DFT results

compound, symmetry, system, method, ΔM_tot of the cell on adding one Na atom [Bohr magnetons]
MgB7, Imma, interstitial Na, r²SCAN, 0.00